Relaxed structures from a DFT study of one B atom on free-standing monolayer 1H-WS2 with two S vacancies, one in each face and as close as they can be

They can include metastable forms, forms that only their symmetry keeps from distorting, and reference structures, such as a clean host or a free molecule. Many lattices were held, and may come from another functional. Learned potentials proposed many of the starting structures, and made any amorphous part.

A sheet (1 B, 52 S and 27 W atoms, net moment 1 μB), relaxed in r2SCAN+rVV10:
80
Lattice="14.2861 8.2481 0 -14.2861 8.2481 0 0 0 17" pbc="T T F"
S -1.565 2.733 6.932
S -4.767 2.761 6.918
S 4.759 2.756 6.927
S -9.539 5.515 6.937
S -6.353 5.513 6.919
S -3.172 5.509 6.92
S 0 5.483 6.944
S 3.166 5.497 6.927
S 6.35 5.509 6.924
S 9.541 5.517 6.94
S -11.126 8.237 6.916
S 1.582 8.249 6.93
S 11.118 8.238 6.914
S -7.932 8.258 6.92
S -4.755 8.263 6.923
S -1.584 8.255 6.929
S 4.753 8.254 6.924
S 7.927 8.255 6.917
S -6.342 11.013 6.924
S -3.166 11.02 6.929
S 0 11.017 6.936
S 3.168 11.01 6.927
S 6.339 11.008 6.92
S -1.555 13.815 6.948
S 1.575 13.796 6.933
S 1.556 2.703 6.95
W -0.008 3.65 8.511
W -6.357 3.678 8.476
W -3.178 3.676 8.477
W 3.166 3.665 8.487
W 6.352 3.675 8.483
W -11.127 6.442 8.501
W -7.936 6.428 8.483
W -4.761 6.426 8.48
W -1.59 6.418 8.49
W 1.587 6.415 8.493
W 4.757 6.419 8.484
W 7.935 6.428 8.485
W 11.123 6.45 8.504
W -12.642 9.135 8.53
W -9.519 9.168 8.481
W -6.346 9.177 8.482
W -3.17 9.18 8.486
W 0 9.173 8.489
W 3.169 9.173 8.486
W 6.343 9.173 8.48
W 9.512 9.174 8.474
W 12.629 9.178 8.513
W -4.755 11.926 8.49
W -1.586 11.943 8.492
W 1.591 11.935 8.49
W 4.757 11.922 8.486
W 0.032 14.675 8.535
B -0.04 0.1 9.391
S -4.773 2.762 10.032
S 4.766 2.757 10.039
S -9.524 5.51 10.045
S -6.35 5.508 10.039
S -3.181 5.503 10.045
S 3.175 5.498 10.05
S 6.349 5.507 10.043
S 9.526 5.515 10.049
S -7.93 8.259 10.043
S -4.759 8.259 10.041
S -1.587 8.256 10.047
S 1.585 8.254 10.049
S 4.758 8.255 10.042
S 7.93 8.262 10.042
S -6.348 11.009 10.045
S 0 11.011 10.044
S 3.173 11.005 10.048
S 6.347 11.007 10.041
S -1.611 2.732 10.071
S 1.59 2.715 10.066
S -0.004 5.5 10.053
S -11.103 8.266 10.086
S 11.101 8.282 10.08
S -3.168 11.012 10.05
S -1.556 13.786 10.063
S 1.574 13.77 10.076

A sheet (1 B, 52 S and 27 W atoms, net moment 1 μB), relaxed in r2SCAN+rVV10:
80
Lattice="14.2861 8.2481 0 -14.2861 8.2481 0 0 0 17" pbc="T T F"
S -0.022 5.523 6.844
S -11.193 8.204 6.796
S 1.592 8.238 6.839
S 4.782 8.224 6.843
S -1.613 8.259 6.843
S -3.184 11.019 6.83
S -0.01 10.99 6.816
S 3.187 10.981 6.817
S 6.378 10.982 6.845
S 1.574 13.745 6.782
S 4.777 13.721 6.821
S -1.526 13.81 6.817
S -1.553 2.745 6.92
S 4.699 2.734 6.872
S -4.719 2.757 6.877
S 3.149 5.438 6.872
S -6.348 5.498 6.861
S -3.191 5.485 6.879
S 6.351 5.487 6.86
S 9.564 5.523 6.854
S 7.996 8.249 6.854
S -7.989 8.254 6.862
S -4.791 8.255 6.857
S 11.266 8.278 6.872
S -6.373 11.003 6.857
S 1.456 2.604 7.012
W 0.116 14.742 8.346
W 3.127 3.615 8.439
W -6.338 3.661 8.42
W 6.322 3.654 8.42
W -7.958 6.406 8.406
W -4.776 6.427 8.427
W -1.606 6.442 8.423
W 1.568 6.416 8.416
W 4.755 6.399 8.411
W 7.962 6.417 8.409
W -12.901 8.72 8.366
W -9.609 9.149 8.413
W -6.383 9.168 8.414
W -3.194 9.192 8.401
W -0.005 9.171 8.387
W 3.188 9.161 8.388
W 6.378 9.15 8.402
W 9.595 9.168 8.418
W -4.759 11.929 8.402
W -1.573 11.932 8.375
W 1.587 11.899 8.367
W 4.769 11.896 8.389
W 3.167 14.616 8.373
W -3.095 14.687 8.402
W -1.442 0.994 8.491
W -3.158 3.676 8.457
W -0.078 3.806 8.508
B 0.109 1.853 9.688
S -0.001 11.006 9.933
S 3.17 10.995 9.943
S -1.481 13.806 9.925
S 1.563 13.756 9.938
S -6.368 5.501 9.976
S -3.19 5.528 9.997
S 3.161 5.487 9.972
S 6.355 5.497 9.966
S -0.029 5.625 10.032
S -11.264 8.186 9.965
S -7.995 8.244 9.963
S 4.773 8.242 9.955
S 7.982 8.247 9.964
S -4.782 8.274 9.971
S -1.605 8.293 9.961
S 1.593 8.27 9.95
S 11.228 8.262 9.971
S -9.563 10.966 9.98
S -6.358 11.006 9.967
S -3.162 11.033 9.955
S 6.351 10.982 9.96
S 9.532 10.986 9.988
S 4.75 13.72 9.955
S -4.716 13.767 9.955
S -1.569 2.755 10.198
S 1.498 2.894 10.218
